Computed values

We ran RPBE ΔSCF on r2SCAN+rVV10 geometries on a surface W atom (bonded to 10 W, and to C and O of the adsorbate; 0.2 Å above the adsorbate-free surface's top heavy atom; one of 2 alike) beside reacted acetic acid (split into C2H4O (on W) and O (on W)) on clean W(110) (0.88 nm⁻² coverage) (remark: its lab check passed, but had no case like this; other products may be lower) and found that its W 4f7/2 core-level binding energy relative to E<sub>F</sub> (calibrated against one experimental peak) is 31.41 eV and its W 4f7/2 binding energy shift relative to the substrate peak is 0.02 eV.